First-principles data

Q: What does r²SCAN give for hexagonal TiZrSbP (No. 187)?
A: The ε″ (interband, 0.5 eV) is 57, the ε″ (interband, 0.75 eV) is 42, the ε″ (interband, 1 eV) is 34, the ε″ (interband, 1.25 eV) is 26, the ε″ (interband, 1.5 eV) is 21 and the ε″ (interband, 2 eV) is 17.

Task: estimate the r²SCAN result for monoclinic Na2CN2 (No. 12).
Answer: electron effective mass mn* (density of states) 0.70 m0, Nc at 300 K 1.5e+19 cm⁻³, spacing of the two lowest CBs 3.00 eV, mh* 3.5 m0, m*_DOS,h 3.7 m0 and effective density of states in the valence band at 300 K 1.8e+20 cm⁻³

Task: estimate the r²SCAN result for tetragonal Zn4Au3RhLa2 (No. 115).
Answer: theoretical E_gap 0.00 eV

Q: What does r²SCAN give for orthorhombic GaIr3 (No. 44)?
A: The density of electronic states at εF is 0.78 per eV per atom.